First-principles data

crystal; symmetry; case; theory; remark; result
intermetallic CaPtGa; P-6m2, no. 187; (11-20) facet, 10.7 Å thick layer; optB86b-vdW; -; E_vac − EF 3.8 eV
Ru2Co3Ni2; R3m; (11-20) surface, 3.8 Å film; DFT (r2SCAN); -; E_vac − EF 4.1 eV
BBaPRu2; I4mm, no. 107; (100) facet, 8.0 Å thick layer; TM; doubtful: it includes the strain energy of another functional's geometry; γ_surf 1.9 J m-2
Br2Nb6Pd3S16; P1, no. 1; middle pair; OFR2; doubtful: it includes the strain energy of another functional's geometry; pair interaction energy E_int (negative values indicate attraction) -0.186 eV
intermetallic Sc4AuGa3; P4/mmm, no. 123; (110) facet, 7.1 Å thick layer; r2SCAN+D3(BJ)-ATM; doubtful; DOS within ~0.2 eV of EF 0.856 states/eV per atom
intermetallic SrMg3La2; P4/mmm, no. 123; (110) facet, 11.3 Å thick layer; MS1; -; E_vac − EF 2.9 eV
CaPd3Au; Imma; neutral Pd vacancy (next to 2 Au, 1 Ca and 6 Pd), 30-atom cell, from the pure elements; DFT (PBEsol); -; ΔEf 1.0 eV
intermetallic Ta2V3Co; R-3m, no. 166; Ti incorporated on the vanadium sublattice (Ti_V), on 1 of 12 sublattice sites; MACE-MPA-0 (machine-learned potential); -; energy of substitution 0.5 eV
potassium lithium thallium antimonide (KLiTlSb); R3m, no. 160; -; hybrid DFT (HSE06); -; "lattice parameter a 4.733 Å; unit cell dimension c 20.38 Å; D_calc 4.691 g/cc; average nearest-neighbor distance ⟨dNN⟩ 3.083 Å; smallest interatomic separation 2.734 Å"
hafnium zirconium tin nitride (Hf4ZrSnN8); Amm2, no. 38; -; DFT (PBEsol); -; formation energy per atom -1.4 eV per atom
CN2TaW2; P3m1, no. 156; neutral W vacancy defect (Vac_W) (next to 6 N), 24 atoms/cell; LAK; -; DOS within ~0.4 eV of EF 0.242 states/eV per atom
AlGaSe4Te; I-4, no. 82; -; PET-OMAD-S (machine-learned potential); -; "speed of sound (shear waves, polycrystal) 2.100 km/s; ΘD (elastic) 234.3 K"
potassium manganese telluride (KMnTe2); I-4m2, no. 119; (100) facet, 10.7 Å thick layer; DFT (PBEsol); -; γ_surf 0.4 J m-2
Ti3InN; C2/m; -; OFR2; -; DOS within ~0.4 eV of EF 0.677 states/eV per atom
Cu3TaTe4; P-43m; Bi substituting for Te, 1 in 16; hybrid DFT (HSE06); doubtful: the run may have ended in a false, metastable or unconverged electronic or spin state; "computed width of the largest electronic gap close to EF 1.387 eV; computed energy separation between the highest filled and lowest empty states 0.000 eV"
ordered In3Se1.5S2.5; R3m, no. 160; Cd incorporated on the In sublattice (Cd_In) (next to 4 S), on 1 of 12 sublattice sites; DFT (r2SCAN); -; DOS within ~0.4 eV of EF 0.253 states/eV per atom
copper germanium sulfide; Imm2, no. 44; B incorporated on the Ge sublattice (B_Ge), on 1 of 5 sublattice sites; HSEsol; -; DOS within ~0.4 eV of EF 0.143 states/eV per atom
intermetallic Ti2Ag; I4/mmm, no. 139; Sb incorporated on the Ag sublattice (Sb_Ag), on 1 of 9 sublattice sites; DFT (PBEsol); -; DOS within ~0.4 eV of EF 0.885 states/eV per atom
intermetallic V5Ir; Cmmm, no. 65; (100) facet, 8.5 Å thick layer; HSEsol; doubtful: it includes the strain energy of another functional's geometry; γ_surf 3.3 J m-2
intermetallic FeRu2Co5Ni2; Cm, no. 8; -; DFT (PBEsol); -; "D_calc 10.13 g/cc; average nearest-neighbor distance ⟨dNN⟩ 2.455 Å; lattice parameter a 15.27 Å; lattice parameter b 2.521 Å; unit cell dimension c 5.922 Å; β angle of the conventional unit cell 105.5 degrees"
Sc2S; P63/mmc; (10-10) surface, 14.8 Å film; DFT (r2SCAN); -; DOS within ~0.2 eV of EF 1.259 states/eV per atom
C2CdNiO6; R-3, no. 148; Pt incorporated on the Ni sublattice (Pt_Ni), on 1 of 7 sublattice sites; r2SCAN+rVV10; -; "net magnetic moment of the simulation cell (spin only) 12 μB; maximum local spin moment 1.710 μB"
Ge2S3Sb; P-1, no. 2; neutral Ge vacancy defect (Vac_Ge) (3-fold site), 36 atoms/cell; DFT (LDA); -; DOS within ~0.4 eV of EF 0.238 states/eV per atom
strontium titanium platinum oxide (Sr2TiPtO6); I4/m, no. 87; -; DFT (r2SCAN); -; volume 12 Å3/atom